Calculated properties

Q: What does harmonic transition-state theory on optB88-vdW//rev-vdW-DF2 give for the reaction Ru(chd)(CO)* → Ru(CO)* + chd* on Ru(10-15) (chd: 1,3-cyclohexadiene) (remark: the same calculation in rev-vdW-DF2 missed its lab check on barriers)?
A: The log10 k_fwd (s⁻¹) at 200 °C is 6.8, the log10 k_fwd (s⁻¹) at 300 °C is 8.0, the log10 k_fwd (s⁻¹) at 400 °C is 8.9 and the log₁₀(k_−1/s⁻¹), reverse step, per site with θ = 1 for each reacting adsorbate, T = 300 °C is 4.3.